Compound; Space group; System; Functional; Remark; Result
Ba2AuCu2 intermetallic; R-3m; -; DFT-PBEsol; -; minimum optical phonon frequency ω_min at the Γ point (imaginary modes negative) 28.89 cm⁻¹
La2AsBi; R-3m; -; MACE-MPA-0 (machine-learned potential); -; minimum optical phonon frequency ω_min at the Γ point (imaginary modes negative) 82.35 cm⁻¹
Zr2Si3C4Ge; I-4m2; -; MACE-MPA-0 (machine-learned potential); -; minimum optical phonon frequency ω_min at the Γ point (imaginary modes negative) 39.11 cm⁻¹
SrPt2Hg3 intermetallic; P6/mmm; on the lattice of SrPt2Zn3; DFT-PBEsol; -; minimum optical phonon frequency ω_min at the Γ point (imaginary modes negative) -53.33 cm⁻¹
AlSiP; P3m1; -4.5% biaxial strain in the (0001) plane; DFT-PBEsol; -; "minimum optical phonon frequency ω_min at the Γ point (imaginary modes negative) 82.37 cm⁻¹; average κL at room temperature 59.70 W/(m·K); lattice contribution to the thermal conductivity normal to the c axis at room temperature 60.50 W/(m·K); lattice thermal conductivity parallel to c (300 K) 58.11 W/(m·K); directionally averaged lattice thermal conductivity at room temperature without isotope scattering 60.28 W/(m·K)"
Hf3S2Se2Te2; P3m1; -; rVV10; -; minimum optical phonon frequency ω_min at the Γ point (imaginary modes negative) 16.59 cm⁻¹
PtNi3 intermetallic; R-3m; +1.5% shear strain between [1-100] and [0001]; DFT (r2SCAN); -; minimum optical phonon frequency ω_min at the Γ point (imaginary modes negative) 80.26 cm⁻¹
InGa4AsBi4; R3m; -; DFT (r2SCAN); "metallic, and in good metals electrons carry most of the heat; the lattice part leaves out scattering by electrons, so may be too high"; "minimum optical phonon frequency ω_min at the Γ point (imaginary modes negative) 21.65 cm⁻¹; lattice contribution to the thermal conductivity normal to the c axis at room temperature 3.853 W/(m·K)"